{"compound": "Mg3S4Se2Zn3", "space_group": "P3m1", "method": "HSE06", "electron effective mass m* [m₀]": 0.21}
{"compound": "scheelite-type calcium molybdate", "method": "HSE06", "electron effective mass m* [m₀]": 2.36}
{"compound": "BaHSeI", "space_group": "P63mc", "system": "on the lattice of BaHSI", "method": "LAK", "electron effective mass m* [m₀]": 0.73}
{"compound": "calcium nitride (CaN6)", "space_group": "Fddd", "method": "LDA", "electron effective mass m* [m₀]": 0.82}
{"compound": "C6H14Fe2N4O4Se2", "space_group": "P-1", "method": "optB88-vdW+U", "remark": "doubtful", "electron effective mass m* [m₀]": 8.63}
{"compound": "rhombohedral KNbO3", "space_group": "R3m", "system": "-4.5% biaxial strain in the (11-20) plane, other dimensions held", "method": "SCAN+rVV10", "electron effective mass m* [m₀]": 0.42}
{"compound": "Al4As3GaP2", "space_group": "R3m", "system": "+1.8% shear strain between [11-20] and [0001]", "method": "PBEsol", "remark": "doubtful", "electron effective mass m* [m₀]": 0.34}
{"compound": "IrC6N6H3", "space_group": "P-31m", "method": "r²SCAN", "electron effective mass m* [m₀]": 1.16}
{"compound": "Pb2ZrTiO6 (PZT 50/50)", "space_group": "Pmm2", "system": "+1.5% biaxial strain in the (001) plane", "method": "r²SCAN+rVV10", "remark": "doubtful", "electron effective mass m* [m₀]": 1.13}
{"compound": "SeSn2Te", "system": "2D form, +1% biaxial strain in its plane", "method": "HSE06", "electron effective mass m* [m₀]": 0.17}
{"compound": "C4H8N10O8", "space_group": "P-1", "system": "at 2 GPa", "method": "r²SCAN+D3(BJ)", "remark": "doubtful", "electron effective mass m* [m₀]": 4.20}
{"compound": "C12H12S4", "space_group": "P2_1/c", "system": "at 8 GPa", "method": "TASK", "electron effective mass m* [m₀]": 3.46}
{"compound": "strontium molybdenum sulfide (SrMoS4)", "space_group": "I4_1/amd", "system": "+3% biaxial strain in the (001) plane", "method": "r²SCAN", "electron effective mass m* [m₀]": 0.64}
{"compound": "Ge3O8Sn5", "space_group": "P4mm", "system": "+1.5% biaxial strain in the (001) plane", "method": "rev-vdW-DF2", "electron effective mass m* [m₀]": 0.28}
{"compound": "zinc platinum oxide (ZnPtO3)", "space_group": "Cmmm", "method": "TPSS", "electron effective mass m* [m₀]": 0.61}
{"compound": "magnesium cadmium mercury telluride (Mg2Cd2HgTe5)", "space_group": "Cm", "system": "+2% biaxial strain in the (001) plane", "method": "PBEsol", "electron effective mass m* [m₀]": 0.09}
{"compound": "Cd2As3I", "space_group": "C2/c", "system": "+1% biaxial strain in the (010) plane", "method": "PBEsol", "electron effective mass m* [m₀]": 0.25}
{"compound": "B7NP6", "space_group": "I-4m2", "system": "+3% biaxial strain in the (001) plane, other dimensions held", "method": "mBJ", "electron effective mass m* [m₀]": 0.42}
{"compound": "Ba2MgN6Ge6O6", "space_group": "R-3", "method": "PBEsol", "electron effective mass m* [m₀]": 0.36}
{"compound": "C10H8N2", "space_group": "P2_1/c", "system": "at 4.5 GPa", "method": "r²SCAN+D3(BJ)", "electron effective mass m* [m₀]": 3.17}
{"compound": "CuInO6Si2", "space_group": "R3", "system": "+1% biaxial strain in the (0001) plane", "method": "PBEsol", "remark": "doubtful: the gap is so narrow that the bands may be inverted", "electron effective mass m* [m₀]": 0.36}
{"compound": "Pb2HfZrO6", "space_group": "P4/mmm", "method": "r²SCAN", "remark": "doubtful", "electron effective mass m* [m₀]": 0.29}
{"compound": "KYHfTiO6", "space_group": "F-43m", "system": "on the lattice of KLaHfTiO6", "method": "LDA", "electron effective mass m* [m₀]": 0.49}
{"compound": "AgF4Sb", "space_group": "P4/mmm", "method": "PBEsol", "electron effective mass m* [m₀]": 0.48}